* Sc4Ir2Au (R-3m), Zn substituting for Au, 1 in 4: PBEsol mean density of states in a window of roughly ±0.4 eV centred on E_F 0.615 states/eV per atom
* TaCuGa2 (P4/mmm), Cd substituting for Ga, 1 in 16: r2SCAN+SOC mean density of states in a window of roughly ±0.4 eV centred on E_F 0.217 states/eV per atom
* Mn2N (manganese nitride) (P-31m, trigonal): rev-vdW-DF2 mean density of states in a window of roughly ±0.4 eV centred on E_F 0.826 states/eV per atom, degree of spin polarisation around E_F 6.54 %, maximum site-projected spin moment 2.077 Bohr magnetons; vs expt.: Mn2N (orthorhombic, Pbcn): ordered moment = 1.6 μB (for Mn, 120 K)
* Co4SnSb12 (cobalt tin antimonide) (Im-3, cubic): HSE06 mean density of states in a window of roughly ±0.4 eV centred on E_F 0.240 states/eV per atom